{"formula": "wurtzite AlN", "sg": "#186", "case": "Hf-for-Al substitution adjacent to a missing Al atom, charge +1, spin 3/2, about Cs symmetry, nucleus: N with 3 Al at 1.89 to 1.94 Å, 3.54 Å from the atom with the most spin", "xc": "r2SCAN on HSE06 geometries", "remark": "the ground state is unsure; in a test radical the isotropic part was over 25% off the all-electron value", "a_iso(¹⁴N) [MHz]": 16.8, "¹⁴N anisotropic hyperfine constant b (A∥ = a + 2b) [MHz]": 11.8}